Calculated properties

When water attack on cluster-modeled SiGe (SiF3-Ge(SiH3)3) with Si-Ge bond rupture in aqueous solution (in neat water with 3 additional explicit waters, associative route) is calculated with ωB97M-V/SMD//B3LYP-D4 (remark: this method missed its lab check; ωB97M-V's barriers for Ge and SiGe are far above those from measured etch rates), the activation free energy at 25 °C (largest rise from the reactants or any earlier minimum) is 54.5 kJ/mol and the log10 of the Eyring rate constant per bond (s⁻¹) in pure water at 25 °C is 3.3.